Computed values

- LuVPO (Pmma), +2% biaxial strain in the (100) plane, other dimensions held: DFT-PBEsol magnetic moment 0.00 μB per atom
- Pb3Fe2O4Cl2 (I4/mmm, No. 139): DFT-r2SCAN magnetic moment 0.72 μB per atom
- MnGa4 (Im-3m, No. 229), shear strain of +4.5% between the [110] and [001] directions: DFT-r2SCAN (remark: not the ground state) magnetic moment 0.17 μB per atom
- CoAg4Al3 (R3m, No. 160), ferromagnetic configuration: N12 magnetic moment 0.06 μB per atom